First-principles data

r2SCAN, of the electrons alone run on TaZrN3 (space group C2/m) finished: optical refractive index = 3.157, optical birefringence = 0.286